At the PBE level, rhombohedral TiSn3O8 [R-3] shows an electron band mass of 0.27 mₑ.

According to optB88-vdW, an ultrathin sheet of monoclinic Hf2ZrS2Se4 [Cm] (2 layers) (remark: doubtful) has an electron band mass of 0.41 mₑ.

At the rVV10 level, rhombohedral GeSb2SeTe3 [R3m] (remark: doubtful: the gap is so narrow that the bands may be inverted) shows an electron band mass of 0.12 mₑ.

At the r2SCAN+D3(BJ) level, monoclinic InGa3Te2SeS [Cm] shows an electron band mass of 0.17 mₑ.

According to r2SCAN+D3(BJ), rhombohedral InGaO3 [R3c] has an electron band mass of 0.21 mₑ.

According to PBEsol+D3(BJ), an ultrathin sheet of monoclinic BiSbTe3 [P2/m] (1 layer) has an electron band mass of 0.10 mₑ.

At the PBEsol level, Mg3Cd2Zn3S8 [Cmm2] shows an electron band mass of 0.19 mₑ.

According to r2SCAN+D3(BJ), H4SnN2F2 [C2/m] has an electron band mass of 0.41 mₑ.

At the r2SCAN+D3(BJ) level, monoclinic AlCl3 [C2/m] shows an electron band mass of 0.96 mₑ.

At the PBE+D3 level, ZnSiN2 [P3m1] shows an electron band mass of 0.24 mₑ.

According to PBE, Sn2SiHfO8 [Pmmm] has an electron band mass of 0.29 mₑ.

At the r2SCAN+D3(BJ) level, Ti4N4Cl3Br [Fmm2] (remark: doubtful) shows an electron band mass of 0.42 mₑ.

According to RPBE+D3, an ultrathin sheet of hexagonal GaS [P6_3mc] (3 layers) has an electron band mass of 0.54 mₑ.

At the PBE+D3 level, triclinic In5GaAs2P4 [P1] shows an electron band mass of 0.04 mₑ.

At the r2SCAN+rVV10 level, 2H-WSSe shows an electron band mass of 0.51 mₑ.

According to LDA, rhombohedral Cd2TiSnO6 [R3] has an electron band mass of 0.35 mₑ.

According to r²SCAN, orthorhombic perovskite BaZrS3 has an electron band mass of 0.33 mₑ.

At the PBEsol level, monoclinic BaPbSn2S4 [C2/m] shows an electron band mass of 0.26 mₑ.

According to PBE, monoclinic Mg4ZnS3Se2 [Cm] has an electron band mass of 0.21 mₑ.

According to r²SCAN, PbCdSSe [P3m1] has an electron band mass of 0.28 mₑ.

At the revPBE level, monoclinic YInScAlN4 [P2/m] (remark: doubtful) shows an electron band mass of 0.50 mₑ.

At the PBE level, monoclinic YAl3P2N2 [Cm] shows an electron band mass of 0.35 mₑ.

According to GLLB-SC, an ultrathin sheet of Al4Te2SeS has an electron band mass of 0.52 mₑ.

According to r²SCAN, orthorhombic NaMgF3 [Cmcm] has an electron band mass of 0.54 mₑ.